{"compound": "KNaZnS2 (potassium sodium zinc sulfide)", "space_group": "C2/c", "method": "r2SCAN+rVV10", "convex hull distance ΔE_hull [meV atom⁻¹]": 31, "cohesion energy [eV per atom]": 3.18, "ρ [g/cc]": 2.65}
{"compound": "Cs2PbPdCl6 (cesium lead palladium chloride)", "space_group": "Fm-3m", "method": "r2SCAN+rVV10 shifted to the HSE06 gap", "long-wavelength refractive index": 2.42, "optical permittivity ε_opt": 5.84, "index of refraction n for 589 nm light": 3.43, "absorption threshold for vertical transitions at α = 1 μm⁻¹ [eV]": 1.59, "calculated onset energy in excess of the band gap E_g [eV]": 0.03, "absorption threshold for vertical transitions at α = 10 μm⁻¹ [eV]": 1.83}
{"compound": "SrCaSn intermetallic", "space_group": "F-43m", "method": "r2SCAN", "convex hull distance ΔE_hull [meV atom⁻¹]": 74, "cohesion energy [eV per atom]": 3.11, "ρ [g/cc]": 3.47, "formation energy E_f calculated with spin–orbit coupling (SOC) [eV per atom]": -0.735}
{"compound": "Sc3CoNi2", "space_group": "P4/mmm", "method": "r2SCAN", "mean atomic volume [Å3/atom]": 15.6}
{"compound": "GdPtCrO6 (gadolinium platinum chromium oxide)", "space_group": "P-31c", "method": "r2SCAN", "calculated band gap [eV]": 0.00}
{"compound": "Fr2KAmF6 (francium potassium americium fluoride)", "space_group": "Fm-3m", "method": "r2SCAN", "conduction-band density-of-states effective mass [m_0]": 16, "conduction band effective density of states N_c at room temperature [cm^-3]": 1.6e+21, "energy difference from the first conduction band to the next with the same spin [eV]": 1.60, "separation between E_c↑ and E_c↓ [eV]": 1.76, "m*_DOS,h [m_0]": 33, "valence-band effective DOS at room temperature [cm^-3]": 4.7e+21}
{"compound": "YBiRu2O7 (yttrium bismuth ruthenium oxide)", "space_group": "Imma", "method": "r2SCAN", "abs(m_spin) on Ru (SOC) [Bohr magnetons]": 1.07}
{"compound": "Ba2GdBiO6", "space_group": "C2/m", "method": "HSE06", "calculated band gap [eV]": 3.59}